Calculated properties

| crystal | space group | functional | remark | energy of mixing from Sb2SSeTe and Bi2SSeTe in the P21/m structure [meV/atom] |
|---|---|---|---|---|
| BiS2Sb3Se2Te2 | Pm, no. 6 | rev-vdW-DF2 | doubtful: the cell and its end members may not have kept one structure | 6.993 |